Simulation summary

cubic ZrC (Fm-3m, #225), Si interstitial migration by HSE06 on r²SCAN geometries (remark: not checked against measurements; a hybrid on so coarse a k-mesh is unreliable in a metal) => 3D migration barrier 2.55 eV
reaction HI* → H* + I* on Rh(111) precovered with 1.3 hfac per nm², 1.57 nm² cell, hfac: hexafluoroacetylacetonate by r²SCAN+rVV10//rev-vdW-DF2 (remark: the same calculation in rev-vdW-DF2 missed its lab check on clean surfaces' barriers; the saddle is mainly another motion than the bond's breaking; the slab's lower magnetic state isn't used) => activation energy from the adsorbed reactant 0.03 eV, reverse barrier referenced to the products adsorbed separately 2.08 eV
monoclinic ScAl₇N₈ (Cm, #8), Pt atom occupying an Al lattice site, chemically ordered alloy, 2a site, 4 N neighbors, mean bond length 1.91 Å by DD-RSH-CAM => closest platinum–nitrogen distance, charge state 0 2.10 Å, off-centre displacement of the Pt atom at charge 0 0.34 Å, closest platinum–nitrogen distance, charge state -1 2.15 Å, off-centre displacement of the Pt atom at charge -1 0.27 Å, closest platinum–nitrogen distance, charge state -2 2.09 Å, off-centre displacement of the Pt atom at charge -2 0.50 Å
a-GaZnO (Ga:Zn = 1:1), Zn atom (bonded to 5 O; 3.70 Å from the defect) at an O vacancy with one H 2.2 Å away (charge -1; as H on metal; the missing O was bonded to 1 Ga and 3 Zn; the metals nearest to the vacant site are Ga at 1.5 Å, Zn at 1.7 Å, Zn at 1.8 Å, Zn at 2.0 Å and Ga at 3.3 Å) by r2SCAN (remark: not checked against measurements; a learned potential made the glass; metals trap two of the electrons; without the cell's charged background, about 0.2 eV higher per unit of positive charge; with the core hole its sign may differ) => Zn 1s BE shift (initial state only) vs. mean Zn BE of the defect-free film 0.25 eV, initial-state Zn 1s core-level shift (CLS) from the same atom's binding energy in the pristine structure 0.04 eV
(0001)-cut slab of B4 (wurtzite, P63mc) GaN with 7 cationic layers and vacuum on both sides, 2×2 cell, 3 pairs of OH⁻ (+ face) and H⁺ (− face), 1 Ga → Y per 35 Å² cell, dopants in the outermost cation plane at the − face by r²SCAN+rVV10 (remark: not checked against measurements; sensitive to the arrangement of H; the k-mesh can miss a band edge) => ionization potential of the positively poled surface 5.12 eV, ionisation energy at the polarisation's negative face 4.50 eV, χ (P⁺ surface) 2.93 eV, electron affinity (negative polarization face) 2.31 eV, calculated energy band gap (counting any surface states) 2.19 eV
hexagonal La₂O₃ (P-3m1, #164), Bi atom occupying a La lattice site, net magnetization 0 μB (q = +2), 1 μB (q = +1) by DD-r²SCAN (remark: one charge is never the lowest (negative U); one vibration describes it poorly; such barriers missed their lab check, and real ones can be far lower) => ΔE_b for electron capture, q = +2 (classical, from potential energy curves along the configuration coordinate) 1.59 eV, activation barrier for capture of an electron at charge +2, Marcus model 0.48 eV
zinc-blende GaAs (F-43m, #216), missing As atom neighboring H at an interstitial site, net magnetization 1 μB (q = -1), 0 μB (q = -2) by HISS (remark: one charge is never the lowest (negative U); the same atoms are lower as another defect; one vibration describes it poorly; such values missed their lab check) => effective vibrational energy ħΩ of the charge -1 state along the -1/-2 configuration coordinate 11 meV, S_HR in charge state -2, from the geometry of charge state -1 64, effective vibrational energy ħΩ of the charge -2 state along the -1/-2 configuration coordinate 13 meV
adsorbed Zn3 cluster on an α-cristobalite SiO₂(101) slab with areal densities of 2.4 nm⁻² for OSi(CH3)3 and 2.4 nm⁻² for OH, most stable configuration found, no reaction with the surface by rev-vdW-DF2 (remark: the same calculation in r2SCAN+rVV10 missed its lab check; an atom lies within the surface; includes the cost of raising sunken adatoms to the surface) => E_b/n relative to isolated adatoms (positive = attractive) 0.02 eV